Calculated properties

RPBE ΔSCF on r²SCAN+rVV10 geometries gives a surface Cu atom (bonded to 9 Cu, and to I of the adsorbate; level with the adsorbate-free surface's top heavy atom; one of 6 alike) beside reacted I2 (split into 2 × I (on Cu)) on clean Cu(111) surface (adsorption density 1.14 nm⁻²) (remark: its lab check passed, but had no case like this; other products may be lower) a core-level Cu 2p3/2 binding energy (from the Fermi level, calibrated to one measured line) of 932.70 eV and a core-level Cu 2p3/2 binding-energy shift (relative to the substrate's own line) of -0.11 eV.